DFT results

tantalum zirconium titanium nitride TaZr3Ti2N6 (No. 164) by HSE06 -> density of states within about 0.4 eV of the Fermi level 0.331 states/eV per atom
calcium yttrium selenide Ca2YSe3 (No. 12) by PBEsol -> density of states within about 0.4 eV of the Fermi level 0.299 states/eV per atom, highest zone-centre vibration of the computed cell 223.6 cm⁻¹